{"compound": "monoclinic hafnium oxide", "system": "Li_i, charge +1", "method": "r2SCAN", "remark": "such values missed their lab check, which had only other elements; the frozen core may make Hf's shifts 10 to 20% too large", "initial-state Hf 4f core-level binding energy shift relative to the pristine crystal for an atom 2.4 Å from the defect center [eV]": 0.20, "initial-state Hf 4f core-level binding energy shift relative to the pristine crystal for an atom 2.6 Å from the defect center [eV]": 0.27, "initial-state Hf 4f core-level binding energy shift relative to the pristine crystal for an atom 2.8 Å from the defect center [eV]": 0.20, "initial-state Hf 4f core-level binding energy shift relative to the pristine crystal for an atom 2.9 Å from the defect center [eV]": 0.28, "initial-state Hf 4f core-level binding energy shift relative to the pristine crystal for an atom 3.0 Å from the defect center [eV]": 0.26, "initial-state Hf 4f core-level binding energy shift relative to the pristine crystal for an atom 3.3 Å from the defect center [eV]": 0.19}
{"compound": "ordered Hf0.5Zr0.5O2", "space_group": "#7", "system": "Va_Zr–H_i, polar orthorhombic phase, Hf and Zr in alternate (001) planes, charge -1", "method": "r2SCAN", "remark": "such values missed their lab check, which had only other elements", "initial-state Hf 4f core-level binding energy shift relative to the pristine crystal for an atom 4.0 Å from the defect center [eV]": -0.35}